First-principles data

We ran AM05 on MoWGe2Si2 in I41md (remark: doubtful: it includes the strain energy of another functional's geometry) and found that its energy relative to the composition-weighted average of WGeSi and MoGeSi in their I4mm forms is -1.715 meV/atom.